Calculated properties

Ni3O4 [Cmmm], +3% biaxial strain in the (001) plane by MS2 -> electronic density of states near the Fermi level (within about 0.2 eV) 0.772 states/eV per atom
YInOTe₂ [P4/nmm] by PBEsol -> compression modulus 45 GPa